TiNiGe2 (P4/nmm)
functional: AM05
remark: doubtful: it includes the strain energy of another functional's geometry
energy of formation: -0.51 eV per atom

Sc2PAs (R-3m), (11-20) surface plane, 3.8 Å thick
functional: HSE06
ionization potential: 5.11 eV

Ba5GaSi2 (I4/mcm)
functional: r2SCAN
density of states within about 0.4 eV of the Fermi level: 0.835 states/eV per atom

In4Ga3N7 (R3m), neutral Cu interstitial, 42-atom cell
functional: HSE06
calculated widest gap near the Fermi level: 0.545 eV
calculated gap between filled and empty levels: 0.000 eV

CaPdPtGe2 (I-4m2)
functional: HSE06
remark: doubtful: it includes the strain energy of another functional's geometry
energy of formation: -0.82 eV per atom

Ti2Cr2C3 (C2/m), (001) surface plane, 9.6 Å thick
functional: LDA
remark: doubtful: it includes the strain energy of another functional's geometry
surface energy: 3.00 J/m²

Ag2CuAl (P2/m), neutral copper vacancy (V(Cu)), supercell size: 32 atoms, reference: pure elements
functional: vdW-DF
remark: doubtful: it includes the strain energy of another functional's geometry
defect formation energy: 0.36 eV

RbK3Cu2As2 (Pm), neutral Rb vacancy, 32-atom cell, from the pure elements
functional: HSE06
defect formation energy: 1.30 eV